Calculated properties

GAM gives tetragonal TaCaNO₂ (I4/mcm, No. 140) an electron effective mass of 0.36 m_e.